Simulation summary

Task: estimate the r²SCAN+rVV10 result for Zr6C3O2 [#12] (remark: doubtful: it includes the strain energy of another functional's geometry).
Answer: ΔEf -1.8 eV atom⁻¹

Q: What does HSE06 hybrid DFT give for the (100) surface plane of K5AuI4 [#139] (d_slab = 9.8 Å)?
A: The ionization energy is 5.2 eV.

Q: What does r2SCAN meta-GGA give for NbS [#156]?
A: The lattice constant a is 3.297 Å and the c is 3.313 Å.

Q: What does BEEF-vdW give for a substitutional Sb impurity at the Sn site (SbSn) in SnZrCl6 [#148] (1-in-4 replacement) (remark: doubtful)?
A: The energy of substitution is 2.2 eV.

Task: estimate the r2SCAN meta-GGA result for a substitutional N impurity at the P site (NP) in ordered InP0.4As0.6 [#5] (1-in-6 replacement).
Answer: energy of substitution 1.4 eV

Q: What does TASK give for Cu2GeS3 [#44]?
A: The N(E) within ~0.4 eV of EF is 0.074 states/eV per atom.

Q: What does r²SCAN+D3(BJ) give for Bi3SbS8 [Cm]?
A: The ΔEf is -0.4 eV atom⁻¹.

Task: estimate the HSE06 hybrid DFT result for a thin (001)-oriented layer of Au2Cu3Al2 (thickness ≈ 13 Å, indices referred to the ordered cell, Si substituted for the outermost Al).
Answer: N(E) within ~0.2 eV of EF 0.337 states/eV per atom

Q: What does r2SCAN meta-GGA give for a substitutional Y impurity at the Sc site (YSc) (site 2 of 2) in Sc8GeAs5 [#82] (1-in-16 replacement)?
A: The N(E) within ~0.4 eV of EF is 0.857 states/eV per atom.

Q: What does HSE06 hybrid DFT give for the (001) surface plane of CaZnP [#12] (d_slab = 12.5 Å)?
A: The ionization energy is 3.1 eV.

Task: estimate the HSE06 hybrid DFT result for V4AuAsN2 [#187].
Answer: N(E) within ~0.2 eV of EF 0.552 states/eV per atom

Q: What does HSE06 hybrid DFT give for the (111) surface of Fe3As [Pm-3m] (4.1 Å film) (remark: doubtful)?
A: The spin polarisation in the vicinity of the Fermi level is -37.92 %.

Task: estimate the r²SCAN+SOC result for a substitutional Sn impurity at the In site (SnIn) in Ba3InO [#166] (1-in-7 replacement).
Answer: N(E) within ~0.4 eV of EF 0.680 states/eV per atom

Q: What does HSE06 hybrid DFT give for Ti3Ta3GeSi2 [#189]?
A: The calculated VBM–CBM gap is 0.0 eV.

Q: What does SOGGA11 give for a neutral interstitial O atom (O_{i}) in Fe4RhPt [#216] (calculated in a cell of 24 atoms)?
A: The N(E) within ~0.4 eV of EF is 1.191 states/eV per atom, the spin polarisation in the vicinity of the Fermi level is 18.01 %, the total spin moment ms of the cell is 37.91 μB and the largest on-site spin moment is 2.425 μB.

Q: What does r²SCAN+D3(BJ) give for a neutral Ru-on-Al antisite (next to 6 Al and 8 Ru) in Ru3PdAl4 [Pmmm] (32-atom cell, from the pure elements)?
A: The formation energy E_f is 2.8 eV.

Q: What does HSE06 hybrid DFT give for the (100) surface plane of Rh2Pt [#139] (d_slab = 9.5 Å) (remark: doubtful: it includes the strain energy of another functional's geometry)?
A: The specific surface energy is 2.4 J m-2.

Q: What does HSE06 hybrid DFT give for Bi incorporated on the Ir sublattice in LaIrSiN [No. 129] (1 in 8)?
A: The energy of substitution is 5.6 eV.

Q: What does r2SCAN meta-GGA give for the (110) surface plane of Lu2Ge2O7 [#12] (d_slab = 5.4 Å)?
A: The calculated VBM–CBM gap is 3.9 eV.

Task: estimate the PBEsol+DMFT result for L12 Fe3Ge.
Answer: maximum long-time d-shell magnetic moment in the paramagnetic phase 1.744 μB and instantaneous d-shell moment (maximum over sites) 2.307 μB

Q: What does r2SCAN meta-GGA give for ordered Sc0.8Ga0.2N [#71]?
A: The calculated lowest direct band-gap energy E_dir is 1.236 eV.

Task: estimate the DFT-LDA result for PtPdAuBi [F-43m] (remark: doubtful).
Answer: N(E) within ~0.4 eV of EF 0.393 states/eV per atom

Task: estimate the HSE06 hybrid DFT result for InAlAsSb [#156].
Answer: calculated maximum gap around the Fermi energy 0.326 eV and calculated HOMO-LUMO energy gap ΔEHL 0.326 eV

Task: estimate the PET-MAD-S 1.6 (machine-learned potential) result for Ba8Ca [#139].
Answer: bulk modulus B 8 GPa

Q: What does GAM give for a substitutional S impurity at the Se site (SSe) in ZrGaSe [#129] (1-in-8 replacement)?
A: The N(E) within ~0.4 eV of EF is 0.496 states/eV per atom.

Task: estimate the optB88-vdW result for Y2Pd6B [#123].
Answer: N(E) within ~0.4 eV of EF 0.370 states/eV per atom

Task: estimate the SevenNet-l3i5 (machine-learned potential) result for WPd2Ag [#123].
Answer: average volume per atom 16 Å³ per atom

Q: What does DFT (PBEsol) give for a neutral Lu monovacancy (VLu) in Lu2ScAlO6 [#12] (calculated in a cell of 40 atoms)?
A: The total spin moment ms of the cell is 2.938 μB and the largest on-site spin moment is 0.556 μB.

Q: What does DFT (PBEsol) give for a neutral Hf-on-Pt antisite defect (HfPt) in Hf2Co2Pt2ZnAl [#115] (relative to the pure elements, supercell of 32 atoms)?
A: The formation energy E_f is 2.9 eV.

Task: estimate the DFT (PBEsol) result for NaIn2I3 [#71].
Answer: calculated lowest direct band-gap energy E_dir 1.623 eV

Task: estimate the r²SCAN+rVV10 result for a neutral As monovacancy (VAs) (site 2 of 2) in Sr8AuAs5 [#82] (calculated in a cell of 28 atoms).
Answer: total spin moment ms of the cell 1 μB and largest on-site spin moment 0.105 μB

Q: What does HSE06 hybrid DFT give for the (100) surface plane of IrRh3 [#139] (d_slab = 9.5 Å) (remark: doubtful: it includes the strain energy of another functional's geometry)?
A: The specific surface energy is 2.9 J m-2.